Computed values

Calculations on a 2D sheet of Sn2ZrS6 (P-31m) (3 layers) with r²SCAN+D3(BJ) yield a conduction-band effective mass of 0.46 mₑ.

With r²SCAN+rVV10, we obtain for SnZrSe4 (P21/m) (remark: doubtful) a conduction-band effective mass of 0.80 mₑ.

Calculations on Ga3CuAsPTe2 (I212121) with r2SCAN (remark: doubtful) yield a conduction-band effective mass of 0.17 mₑ.

Calculations on IrCs3H6 (Fm-3m) with r²SCAN+D3(BJ)+SOC yield a conduction-band effective mass of 0.50 mₑ.

Calculations on GaAl3Te2Se2 (Cm) with rev-vdW-DF2 yield a conduction-band effective mass of 0.14 mₑ.

Calculations on Cs2GeCl5Br (I4mm) with MS1 yield a conduction-band effective mass of 0.72 mₑ.

Calculations on BiCaSbO6 (P312) with LDA yield a conduction-band effective mass of 0.35 mₑ.

Calculations on SrGeV2O8 (C2/m) with r2SCAN (remark: doubtful) yield a conduction-band effective mass of 2.90 mₑ.

Calculations on TaInBaO5 (C2/c) with r2SCAN yield a conduction-band effective mass of 0.46 mₑ.

Calculations on Mg5BeNiO8 (Immm) with HSE06 yield a conduction-band effective mass of 0.90 mₑ.

Calculations on a 2D sheet of 2H-tungsten disulfide (P63/mmc) (4 layers) with r²SCAN+D3(BJ) yield a conduction-band effective mass of 0.57 mₑ.

Calculations on ZnCdMgSe3 (Imm2) with r²SCAN+D3(BJ) yield a conduction-band effective mass of 0.15 mₑ.

With PBEsol, we obtain for YSbS3 (P21/m) a conduction-band effective mass of 0.73 mₑ.

With MS2, we obtain for Al6AsP5 (R3) a conduction-band effective mass of 0.33 mₑ.

With r2SCAN, we obtain for ordered Ba0.5Ca0.5Te2 (P4/nbm) a conduction-band effective mass of 0.43 mₑ.

With PBEsol, we obtain for HfSi2C3 (Imm2) a conduction-band effective mass of 0.31 mₑ.